When C6H8MnO4 in C2/c is calculated with r2SCAN+rVV10 shifted to the HSE06 gap, the refractive index in the long-wavelength limit is 1.59, the high-frequency relative permittivity is 2.54, the index of refraction at 589 nm is 1.61, the zero-frequency electronic birefringence Δn(0) is 0.094, the Δn at 589 nm is 0.100 and the Abbe coefficient is 54.
We ran r2SCAN+U shifted to the HSE06 gap on CrMgAs2O7 in P2_1/c and found that its refractive index in the long-wavelength limit is 1.77, its high-frequency relative permittivity is 3.13, its index of refraction at 589 nm is 1.80, its zero-frequency electronic birefringence Δn(0) is 0.052, its Δn at 589 nm is 0.050 and its Abbe coefficient is 34.